At the DFT-PBEsol level, Ga2FeNiSm in I-4m2, #119 (remark: not the ground state) shows a mass density of 8.122 g/cm^3, a mean NN distance of 2.518 angstrom, an a-axis length of 3.973 angstrom, a unit-cell parameter c of 10.47 angstrom and an average distance from the Ga site to its 4 nearest neighbors of 2.371 angstrom.
At the DFT-PBE level, Co6FeMn in P4/mmm, #123 shows a mass density of 8.738 g/cm^3, a mean NN distance of 2.495 angstrom, an a-axis length of 3.538 angstrom, a unit-cell parameter c of 7.050 angstrom and an average distance from the Co site to its 12 nearest neighbors of 2.499 angstrom.
At the DFT-PBEsol level, tetraindium tritelluride (In4Te3) in R-3m, #166 shows a mass density of 6.770 g/cm^3, a mean NN distance of 3.052 angstrom, an a-axis length of 4.307 angstrom and a unit-cell parameter c of 38.57 angstrom.
At the PBE+D3(BJ) level, TiAl2PbO6 in P-3m1, #164 shows a mass density of 5.934 g/cm^3, a mean NN distance of 1.916 angstrom, an a-axis length of 3.320 angstrom, a unit-cell parameter c of 11.87 angstrom and an average distance from the Ti site to its 6 nearest neighbors of 2.067 angstrom.
At the DFT-PBE level, CrLiAsCl in P3m1, #156 shows a mass density of 3.889 g/cm^3, a mean NN distance of 2.568 angstrom, an a-axis length of 3.596 angstrom, a unit-cell parameter c of 6.455 angstrom and an average distance from the Cl site to its 6 nearest neighbors of 2.687 angstrom.
According to DFT (r2SCAN), Heusler InAg2La (+3% (110) biaxial strain) has a mass density of 8.129 g/cm^3, a mean NN distance of 3.058 angstrom, a minimum first-shell distance around In of 3.030 angstrom, a distance from In to its farthest first-shell neighbor of 3.266 angstrom and a (110) out-of-plane strain of -3.162 %.
According to rev-vdW-DF2, CdSiAsF in P3m1, #156 has a mass density of 4.749 g/cm^3, a mean NN distance of 2.363 angstrom, an a-axis length of 3.781 angstrom, a unit-cell parameter c of 13.24 angstrom and an average distance from the F site to its 3 nearest neighbors of 2.270 angstrom.
According to DFT-PBEsol, Na5FBr4 in I4/mmm, #139 has a mass density of 2.952 g/cm^3, a mean NN distance of 2.646 angstrom, an a-axis length of 9.462 angstrom, a unit-cell parameter c of 5.699 angstrom and an average Na-site bond length (first coordination sphere) of 2.824 angstrom.
When Cu2HgSnSe4 (I-42m) is measured, the density is 6.514 g/cm³ (tetragonal, calculated from X-ray lattice parameters) and a = 5.825 Å (tetragonal). According to DFT-PBE, stannite Cu2HgSnSe4 in I-42m has a mass density of 6.173 g/cm^3, a mean NN distance of 2.502 angstrom, an a-axis length of 5.941 angstrom, a unit-cell parameter c of 11.62 angstrom and an average distance from the Se site to its 4 nearest neighbors of 2.560 angstrom.
According to DFT-PBE, MnSiO4 in Cmmm, #65 (remark: not the ground state) has a mass density of 4.639 g/cm^3, a mean NN distance of 1.818 angstrom, an a-axis length of 6.158 angstrom, a lattice parameter b of 6.169 angstrom, a unit-cell parameter c of 2.771 angstrom and an average distance from the Si site to its 6 nearest neighbors of 1.804 angstrom.
According to DFT (r2SCAN), Ba2AuSbS4 in Pmmm has a mass density of 5.182 g/cm^3, a mean NN distance of 2.754 angstrom, an a-axis length of 4.235 angstrom, a lattice parameter b of 5.402 angstrom, a unit-cell parameter c of 10.11 angstrom and an average distance from the S site to its 6 nearest neighbors of 3.090 angstrom.
At the DFT-PBE level, 2H-AlAuO2 shows a mass density of 9.238 g/cm^3, a mean NN distance of 1.991 angstrom, an a-axis length of 2.933 angstrom, a unit-cell parameter c of 12.35 angstrom and an average distance from the Au site to its 2 nearest neighbors of 2.136 angstrom.
At the PBE+D3(BJ) level, BiInNF in P3m1, #156 shows a mass density of 7.660 g/cm^3, a mean NN distance of 2.154 angstrom, an a-axis length of 3.513 angstrom, a unit-cell parameter c of 7.236 angstrom and an average distance from the In site to its 3 nearest neighbors of 2.123 angstrom.
In experiments on Si (Ia-3), the density is 2.559 g/cm³ (Si-III (gamma), cubic, metastable, after pressure release) and a = 6.636 Å (Si-III (BC8), metastable, recovered to ambient pressure). According to DFT-PBE, elemental silicon (Si) in Ia-3, #206 has a mass density of 2.520 g/cm^3, a mean NN distance of 2.343 angstrom, an a-axis length of 6.666 angstrom and an average distance from the Si site to its 4 nearest neighbors of 2.384 angstrom.
According to DFT-PBE, ordered Si2.5Ge0.5P4 in Cc, #9 has a mass density of 2.619 g/cm^3, a mean NN distance of 2.260 angstrom, an a-axis length of 9.739 angstrom, a lattice parameter b of 16.93 angstrom, a unit-cell parameter c of 7.092 angstrom and a β (conventional cell) of 90.59 degrees.
At the DFT-PBEsol level, ordered In0.125Ga0.125Al0.75N in C2/m, #12 shows a mass density of 5.258 g/cm^3, a mean NN distance of 2.012 angstrom, an a-axis length of 9.298 angstrom, a lattice parameter b of 4.185 angstrom, a unit-cell parameter c of 8.318 angstrom and a β (conventional cell) of 116.5 degrees.
According to DFT-PBE, ordered Ge0.5Sn0.5O in Imma, #74 has a mass density of 5.390 g/cm^3, a mean NN distance of 2.131 angstrom, an a-axis length of 5.274 angstrom, a lattice parameter b of 5.307 angstrom, a unit-cell parameter c of 9.835 angstrom and an average distance from the Ge site to its 4 nearest neighbors of 2.088 angstrom.
At the DFT-PBEsol level, MgGe2ZnO4 in P3m1 shows a mass density of 4.380 g/cm^3, a mean NN distance of 2.002 angstrom, an a-axis length of 3.246 angstrom, a unit-cell parameter c of 12.42 angstrom and an average distance from the Ge site to its 4 nearest neighbors of 2.265 angstrom.
Measurements on Ru2LaGe2 (I4/mmm) find a = 4.288, c = 10.133 Å (CeAl2Ga2 type). At the DFT-PBE level, Ru2LaGe2 in I4/mmm, #139 shows a mass density of 8.472 g/cm^3, a mean NN distance of 2.634 angstrom, an a-axis length of 4.326 angstrom, a unit-cell parameter c of 10.19 angstrom and an average distance from the Ge site to its 4 nearest neighbors of 2.457 angstrom.
According to DFT-PBEsol, ordered Sn0.5Ge0.5Te in Fd-3m, #227 has a mass density of 6.533 g/cm^3, a mean NN distance of 3.014 angstrom and an a-axis length of 12.20 angstrom.
According to DFT (r2SCAN), Au2Cu2InSb in I4mm has a mass density of 11.55 g/cm^3, a mean NN distance of 2.697 angstrom, an a-axis length of 4.108 angstrom, a unit-cell parameter c of 12.91 angstrom and an average distance from the Sb site to its 9 nearest neighbors of 2.877 angstrom.
According to DFT-PBE, AlCu2Ag in P3m1, #156 has a mass density of 7.632 g/cm^3, a mean NN distance of 2.562 angstrom, an a-axis length of 4.281 angstrom, a unit-cell parameter c of 10.78 angstrom and an average distance from the Al site to its 14 nearest neighbors of 2.828 angstrom.
According to DFT (r2SCAN), lanthanum orthotantalate (LaTaO4) in Cmmm, #65 has a mass density of 7.181 g/cm^3, a mean NN distance of 2.053 angstrom, an a-axis length of 7.257 angstrom, a lattice parameter b of 7.452 angstrom, a unit-cell parameter c of 3.283 angstrom and an average distance from the La site to its 6 nearest neighbors of 2.390 angstrom.
According to DFT-PBE, ZnAgCu2 in Fm-3m, #225 has a mass density of 8.863 g/cm^3, a mean NN distance of 2.634 angstrom, an a-axis length of 6.083 angstrom and an average distance from the Cu site to its 8 nearest neighbors of 2.634 angstrom.